Within r2SCAN, a Si vacancy with 2 N in place of 2 C beside it near the interface of SiO2 on the polar faces of 4H-SiC (3.2 Å into the 4H-SiC from interface 1, the Si face, (0001), of 4H-SiC against SiO2) (remark: one site in one model; shallow levels aren't counted; a broken-symmetry spin state) is found to have a favored charge state with the Fermi energy at the 4H-SiC VBM of 0.00 e and an equilibrium defect charge with E_F aligned to the bottom of the conduction band of 4H-SiC of -2 e.